{"formula": "Cl at the Rh(111)/Ti(0001) coincidence interface", "case": "substituting on the most compressed Rh site, one solute atom per 1.00 nm², matched at 16:13 surface cells, rotated by 13.9°, Ti strained by 1.6% and 1.6%", "xc": "r²SCAN", "remark": "not checked against measurements; an idealized interface, with no sites tried inside the Ti; a lower, rearranged form isn't counted", "dopant or impurity segregation energy, bulk Rh substitutional site as zero (negative if trapped) [eV]": -0.57}